First-principles data

gaseous TeEtF, name: ethylfluorotellurium; ωB97M-V without VV10//ωB97X-D3(BJ); net dipole moment 2.67 D
selenium adatom on free-standing single-layer 1T-PtSe2; dielectric-dependent range-separated hybrid r²SCAN (remark: depends on the cell's size; a charge is only barely stable; such values missed their lab check); (0/−) CTL above the VBM 2.42 eV; (0/−) CTL below the CBM 0.06 eV; Fermi-level position of the 0/-1 charge-state transition, with the vacuum level as zero -4.03 eV